Computed values

Q: What does r2SCAN give for Zr2Be17 (space group R-3m)?
A: The bulk modulus K is 130 GPa.

Q: What does the study of a defect (r2SCAN+rVV10, against HSE06's band edges) give for interstitial fluorine (F_i) in Zn3TeSe2 (space group No. 9)?
A: The ΔEf of the defect at midgap under optimal growth conditions for its formation is 0.92 eV and the energy to form the interstitial from its elemental reservoir at a mid-gap Fermi level is -2.47 eV.

Q: What does the study of adsorption in HSE06+D4 (starting from r2SCAN's structures) give for the Hf2CuAs (111) surface (space group No. 11)?
A: The ΔE_H* (HSE06+D4) is -1.12 eV.

Task: estimate the HSE06 result for Mg3HgO4 (space group No. 31).
Answer: calculated minimum direct band gap 2.72 eV, calculated E_gap with SO coupling 2.57 eV, density 5.37 g/cm³ and formation energy with respect to competing phases 109 meV atom⁻¹

Task: estimate the r2SCAN result for Mg7Al22O40 (space group No. 8).
Answer: density 3.61 g/cm³, formation energy with respect to competing phases 41 meV atom⁻¹ and E_coh 6.19 eV/atom

Task: estimate the r2SCAN result for the Ti3B4 (001) surface (space group No. 71) (remark: on (001), C next to Ti, H to B and Ti).
Answer: ΔE‡_diss from CH4(g) (r²SCAN) 0.697 eV and transition-state energy ETS for dissociative adsorption of CH4 (r²SCAN) 0.70 eV

Task: estimate the HSE06+D3 result for Ga8ZrGe3Br32 (space group No. 12).
Answer: cell volume per atom 31 Å³ per atom

Task: estimate the r2SCAN result for the Zr2Cu2In (100) surface (space group No. 136).
Answer: surface energy per unit area 2.0 J m⁻²